Calculations on monoclinic K1 Mo2 O4 [#15] with r2SCAN meta-GGA yield a shear modulus of 45 GPa and a Young's modulus of 119 GPa.
With r2SCAN meta-GGA, we obtain for Ca2IrGa3 [P63/mmc] a density of 7.08 g/cm³, an energy above competing phases of -22 meV/atom, a cohesive energy of 3.99 eV/atom and a states at Fermi level of 0.38 per eV per atom.